Simulation summary

YbAgGa2 [Pnma] was studied in r²SCAN, where its bulk modulus equals 76 GPa.
Ba16O15(O2) [I4/mmm] was studied in r²SCAN, where its bulk modulus equals 74 GPa.
Nb2MnAl3 [P63/mmc] was studied in r²SCAN, where its bulk modulus equals 147 GPa.
Within r²SCAN, V2Mn3Co [P4/mmm] is found to have a bulk modulus of 125 GPa.